{"formula": "the gas-phase protolysis Sn(CH3O)Cl + CH3OH → Sn(CH3O)2 + HCl", "xc": "ωB97X-D3(BJ)", "Sn-O distance (new bond, first product) [Å]": 1.98, "Sn-O Mayer BO (bond formed, product 1)": 0.87, "Hirshfeld charge q(Sn) in the first product [e]": 0.51, "H-Cl distance (new bond, second product) [Å]": 1.28, "BO_Mayer(H–Cl) of the new bond in product 2": 0.99}